Computed values

1. LiMnVF6 in P-31c, trigonal: PBE D_calc 3.55 g/cm^3, E_hull (compound itself excluded from the hull) 3 meV atom⁻¹, atomization energy per atom 4.69 eV/atom [expt.: LiMnVF6 (trigonal, LiMnGaF6 type, P321): density = 3.705 g/cm³ (X-ray density)]
2. Cs6PtTe2 in Fm-3m, cubic: PBE D_calc 4.58 g/cm^3, E_hull (compound itself excluded from the hull) 124 meV atom⁻¹, atomization energy per atom 2.21 eV/atom
3. Na2ZnGeO4 in Pc, monoclinic: r2SCAN D_calc 3.89 g/cm^3, E_hull (compound itself excluded from the hull) -20 meV atom⁻¹, atomization energy per atom 4.25 eV/atom
4. NiIrF7 in Imma: r²SCAN+U D_calc 4.89 g/cm^3, E_hull (compound itself excluded from the hull) 12 meV atom⁻¹